Calculated properties

With r2SCAN+D4, we obtain for tellurite (tellurium dioxide) an E_exf of 25.1 meV/Å² and an exfoliation energy E_exf (dispersion term omitted) of 12.6 meV/Å².
Calculations on BaPd (Fm3̄m) with r2SCAN+rVV10 yield a cell volume per atom of 32 Å3/atom.
With r2SCAN meta-GGA, we obtain for CaRu₆P₄ (P6̄m2) a cell volume per atom of 14 Å3/atom.
Calculations on TiNbPt8 (R-3m) with r2SCAN meta-GGA yield a calculated density of 18.39 g/cm^3, a decomposition energy ΔEd (compound minus competing phases) of 30 meV atom⁻¹, an atomisation energy per atom of 6.32 eV per atom and a D(EF) of 0.55 per eV per atom.
With r2SCAN meta-GGA, we obtain for La₂Pt₂Pb (P4/mbm) a ΔEf of -1.2 eV per atom.
With DFT (PBE), we obtain for the (111) surface of La3Al (Pm-3m) a surface energy of 0.8 J/m2.
With r2SCAN meta-GGA, we obtain for Fe3AlC (R-3m) a cell volume per atom of 11 Å3/atom.
With r2SCAN+rVV10, we obtain for LiNbO3-type PbZnO3 (R3c) a cell volume per atom of 12 Å3/atom.
In the lab, BaAu5 (P6/mmm) shows a band gap of 0 eV (a metal, no gap). Calculations on BaAu₅ (P6/mmm) (compare: elements) with RPBE yield a RPBE band gap of 0.00 eV.
With r2SCAN+rVV10, we obtain for TiAsTe (Immm) a ΔEf of -0.8 eV per atom.
Calculations on Ca₂PbF₈ (C2/m) with r2SCAN meta-GGA yield a ΔEf of -3.3 eV per atom.
With our DFT code (PBE), we obtain for Fe Σ3(111) with W and Zr an energy change on solute segregation of -0.966 eV per solute and a grain boundary excess volume per unit area of 1.49 Å.
Calculations on Ag2BiTaO6 (R3) with r2SCAN meta-GGA yield a cell volume per atom of 14 Å3/atom.
With r2SCAN meta-GGA, we obtain for Ti₂CuGa₅ (P4/mmm) a cell volume per atom of 15 Å3/atom.
With HSE06 hybrid DFT, we obtain for Na₂CoIrS₄ (P2/m) a calculated Eg^dir of 1.55 eV.
When ZnSe (F-43m) is measured, the band gap is 2.82 eV. With r2SCAN+rVV10, we obtain for ZnSe (zinc selenide) (P4/nmm) a calculated Eg^dir of 2.09 eV.
Calculations on the La-first Y₃Si₅-on-Si stack (plane 1 Ga occupancy 3/3, N_dop = 3 × 10²⁰ cm⁻³) with VASP (PBE) yield an electron barrier height of 0.287 eV, a depth of the electron chemical potential in the slab's own bands of 0.00 eV, a log₁₀(n-type contact resistivity ρc) of -9.14 Ω cm² and a log₁₀(p-type contact resistivity ρc) of -8.85 Ω cm².
Calculations on RbSrCl3 (Pm-3m) with r2SCAN meta-GGA yield a total magnetic moment per atom of 0.0 μB/atom.
Calculations on CuAlI₄ (I4̄) with r2SCAN meta-GGA yield a ΔEf of -0.6 eV per atom.
Calculations on the Ca impurity in GaN with VASP (PBE) yield a level position in the gap, Et − E_VBM of 0.3835 eV, a log₁₀ Cp of -5.55 cm³/s, a temperature of the DLTS peak of 171 K and a radiative electron capture coefficient of 1.55 10⁻¹³ cm³/s.
Calculations on the (221) surface of SrAu (Pm-3m) with DFT (PBE) yield a surface energy of 0.5 J/m2.
Calculations on the Rh₃Au overlayer on Pd(111) with an interlayer of Ir with VASP (RPBE) yield a mean d-band energy of -1.65 eV, a lowest second-layer exchange energy of 0.20 eV, a height of OH above the scaling line of -0.05 eV and an oxygen reduction overpotential of 1.25 V.
Calculations on Y₃Ni₂PdBi₃ (Pmm2) with r2SCAN+rVV10 yield a cell volume per atom of 23 Å3/atom.
Calculations on Hf₂PdBi₂ (I4/mmm) with r2SCAN meta-GGA yield a calculated density of 11.77 g/cm^3, a decomposition energy ΔEd (compound minus competing phases) of 87 meV atom⁻¹, an atomisation energy per atom of 4.59 eV per atom and a D(EF) of 0.65 per eV per atom.